DFT results

NaIF6 [R-3] was studied in DFT (r2SCAN), where its effective mass of electrons in the (001) plane equals 4.3 m_e and its effective electron mass in the c direction equals 3.4 m_e. Within DFT (r2SCAN), Gd3BiSn4O14 [R-3m] is found to have a 2p orbital population per O atom (occupied states) of 5.0 and an oxygen 2p band centre (filled states only, valence band top at zero) of -2.17 eV. SrYMnSe4 [P21/m] was studied in r2SCAN+rVV10, where its B0 equals 47 GPa. The 119Sn Mössbauer spectrum of Zr10Sn3Sb3 [P-62m] was studied in DFT (r2SCAN), where its δ(Sn) relative to CaSnO3 or SnO2 equals 1.67 mm/s, its quadrupole splitting ΔEQ of Sn equals -0.96 mm/s, its EFG Vzz (Sn) equals 10.4 ×10²¹ V/m² and its asymmetry parameter of the electric field gradient at Sn equals 0.85. Within r2SCAN+rVV10, HgSb2I6 [P-31m] is found to have an avg. Bader vol. (Hg) of 40.6 Å^3, an avg. Bader vol. (Sb) of 23.3 Å^3 and an avg. Bader vol. (I) of 48.2 Å^3. Within DFT (r2SCAN), Ca4LaIn5 [P4/mmm] is found to have a 5d orbital population per La atom (occupied states) of 2.2, a mean energy of the filled lanthanum 5d states measured from the Fermi level of -1.76 eV, a 4f orbital population per La atom (occupied states) of 0.1, a mean energy of the filled lanthanum 4f states measured from the Fermi level of -0.96 eV, a 5s orbital population per In atom (occupied states) of 1.5 and a mean energy of the filled indium 5s states measured from the Fermi level of -5.31 eV. CaLa2Ir9 [R-3m] was studied in DFT (r2SCAN), where its density equals 15.5 g/cm³. Ag3(AsO4)2 [P21/c] was studied in DFT (r2SCAN), where its effective mass of electrons along the crystallographic b axis equals 2.3 m_e, its electron effective mass along a direction 15° from [100] equals 2.5 m_e and its electron effective mass at 15° from the normal to the ab plane equals 11 m_e. Within DFT (r2SCAN), ScPd14Ga [P4/mmm] is found to have a volume per atom of 15.0 Å^3/atom. Within r2SCAN+rVV10, C19H18O3 [P-1] is found to have an effective electron mass m*e (∥ [111]) of 6.1 m_e and an electron effective mass along a direction 12° from [100] of 34 m_e. Rb4PuO5 [I4] was studied in DFT (r2SCAN), where its electron density-of-states effective mass equals 26 m_e, its 300 K effective density of conduction-band states NC equals 3.3e+21 per cm³, its gap to the next-higher conduction band in the same spin channel equals 0.12 eV, its effective mass (holes) equals 29 m_e, its hole density-of-states effective mass equals 21 m_e and its valence-band effective DOS at 300 K equals 2.5e+21 per cm³. CaMg2Br6 [C2/m] was studied in r2SCAN+rVV10, where its in-plane effective electron mass m*e,∥ equals 0.43 m_e, its electron density-of-states effective mass equals 0.45 m_e, its 300 K effective density of conduction-band states NC equals 7.7e+18 per cm³, its energy distance from the lowest conduction band to the next equals 0.31 eV, its effective mass (holes) equals 1.3 m_e and its hole eff. mass (in-plane) equals 4.0 m_e. Sr7Os4O19 [C2/m] was studied in DFT (r2SCAN), where its logarithmic derivative of the magnetic moment with respect to volume equals 0.39 and its bulk modulus −V(∂P/∂V) equals 113 GPa. Sr2PdAuAl4 [Amm2] was studied in DFT (r2SCAN), where its 4d orbital population per Pd atom (occupied states) equals 9.4, its mean energy of the filled palladium 4d states measured from the Fermi level equals -3.93 eV, its 5d orbital population per Au atom (occupied states) equals 9.6, its mean energy of the filled gold 5d states measured from the Fermi level equals -5.83 eV, its 3p orbital population per Al atom (occupied states) equals 2.5 and its mean energy of the filled aluminum 3p states measured from the Fermi level equals -2.69 eV. Within r2SCAN+rVV10, CdIn2Br4 [Pbam] is found to have a 4d orbital population per Cd atom (occupied states) of 10, a cadmium 4d band centre (filled states only, valence band top at zero) of -8.17 eV, a 5s orbital population per In atom (occupied states) of 1.9, an indium 5s band centre (filled states only, valence band top at zero) of -2.57 eV, a 5p orbital population per In atom (occupied states) of 0.9 and a 4p orbital population per Br atom (occupied states) of 5.5. BaAu2Zn [R-3m] was studied in DFT (r2SCAN), where its avg. Bader vol. (Ba) equals 28.0 Å^3, its avg. Bader vol. (Au) equals 28.3 Å^3 and its avg. Bader vol. (Zn) equals 17.0 Å^3. Within DFT (r2SCAN), GdCoH3 [Cmcm] is found to have an energy above hull (E_hull) of 31 meV/atom, a cohesive energy of 3.66 eV/atom and a density of 7.54 g/cm³. Rb2NaEuCl6 [Fm-3m] was studied in hybrid DFT (HSE06), where its theoretical band gap equals 2.57 eV. ThRh2Si2 [I4/mmm] was studied in DFT (r2SCAN), where its average Bader charge of Th equals 1.86 e, its average Bader charge of Rh equals -0.96 e and its average Bader charge of Si equals 0.03 e. Within DFT (r2SCAN), K3EuV2O8 [P21/m] is found to have a rigidity modulus of 23.4 GPa, a tensile modulus of 60.2 GPa, a Poisson's ratio σ of 0.29, a density of 3.79 g/cm³, a bulk modulus −V(∂P/∂V) of 46.2 GPa and an elastic anisotropy index Aᵁ of 0.91. MgCoNi14 [Amm2] was studied in DFT (r2SCAN), where its magnetic moment equals 0.69 μ_B/atom. Within DFT (r2SCAN), Pt2PdIn [P21/m] is found to have an abs(CQ) for In of 107 MHz and a frequency of the uppermost In NQR line of 17.7 MHz. Within DFT (r2SCAN), SrAg6Zn6 [Immm] is found to have a Sr 4d projected DOS at the Fermi level (states/eV per Sr atom) of 0.69, an Ag 4d projected DOS at the Fermi level (states/eV per Ag atom) of 0.041 and a Zn 3d projected DOS at the Fermi level (states/eV per Zn atom) of 0.007. Within DFT (r2SCAN), VCo5Ga2 [I4/mmm] is found to have a magnetization of 0.91 T and a spin polarization of the density of states at the Fermi level of -24 %.